Simulation summary

Formula & Case & Functional & Remark & Initial-state Ga 1s binding-energy shift (relative to its element's mean in the defect-free film) [eV] & Initial-state Ga 1s binding-energy shift (relative to the same atom without the defect) [eV] \\
\hline
amorphous InGaZnO$_{4}$ cooled from the melt at 3 K/ps & Ga atom (bonded to 4 O; 2.71 Å from the defect) at interstitial H (charge -1; as H on metal; nearest metals Ga at 1.6 Å, Zn at 2.0 Å, Ga at 2.7 Å, Ga at 2.8 Å and Zn at 3.0 Å) & r²SCAN & not checked against measurements; a learned potential made the glass; usually not the lowest form at this charge; without the cell's charged background, about 0.2 eV higher per unit of positive charge; with the core hole its sign may differ & -0.07 & -0.52 \\